First-principles data

MACE-MPA-0 (machine-learned potential) gives In$_{12}$P$_6$BiSb$_4$As (space group Cm, #8) a VRH shear modulus G of 17.46 GPa, a modulus of elasticity (Hill average) of 46.74 GPa, a highest Γ-point phonon frequency of the simulation cell of 287.5 cm⁻¹, a mixing energy relative to In$_6$P$_3$Sb$_2$As and In$_6$P$_3$BiSb$_2$ in the Cm structure of 0.535 meV/atom, a ν$_H$ of 0.339 and a longitudinal sound velocity v$_l$ (polycrystalline) of 3.699 km s⁻¹.